ωB97X-D3(BJ) predicts that gaseous Hf(NiPr2)(OMe)3 (name: (diisopropylamido)trimethoxohafnium) has a largest O-Hf-O angle of 110 degrees.